{"formula": "hexagonal La2O3", "sg": "P-3m1", "case": "Sr on La's site next to Y on La's site, charge -1", "xc": "DFT (r2SCAN)", "Q_La (Bader, single atom at r = 4.3 Å from the defect centre) [e]": 2.08, "Q_O (Bader, single atom at r = 4.3 Å from the defect centre) [e]": -1.45, "Q_O (Bader, single atom at r = 4.5 Å from the defect centre) [e]": -1.45}